First-principles data

| Formula | Symmetry | lab value | Functional | Result |
|---|---|---|---|---|
| strontium cobalt nitride Sr8Co3N8 | C2/m, #12 | - | r2SCAN meta-GGA | calculated least direct gap 0.10 eV |
| A-type Y2O3 | P-3m1, #164 | Y2O3 (Ia-3): band gap 5.6 eV (approximate), band gap 5.6 eV (approximate value) | HSE06 hybrid DFT | calculated least direct gap 6.03 eV; calculated band gap with spin-orbit coupling 5.75 eV |